- tetragonal BaSrNiO$_4$ (#107): r²SCAN+U electrons per atom (filled shells, Ba 5p) 5.9, band centre from the Fermi level (filled shells, Ba 5p) -10.15 eV, electrons per atom (filled shells, Ni 3d) 8.0, band centre from the Fermi level (filled shells, Ni 3d) -3.55 eV, electrons per atom (filled shells, O 2p) 5.1, band centre from the Fermi level (filled shells, O 2p) -1.79 eV
- tetragonal NiPt$_4$Zn$_3$ (#139): DFT (r2SCAN) electrons per atom (filled shells, Ni 3d) 8.7, band centre from the Fermi level (filled shells, Ni 3d) -2.05 eV, electrons per atom (filled shells, Pt 5d) 9.2, band centre from the Fermi level (filled shells, Pt 5d) -3.42 eV, electrons per atom (filled shells, Zn 3d) 10, band centre from the Fermi level (filled shells, Zn 3d) -7.38 eV